Computed values

Tl₅BiSe₄ (110) surface (#12), 8.3 Å thick
functional: TASK
calculated E_gap: 2.78 eV

layered LiRhO₂ (112̄0) surface, 4.6 Å thick
functional: r2SCAN
remark: doubtful: the gap is so narrow that the bands may be crossed or inverted
calculated E_gap: 0.04 eV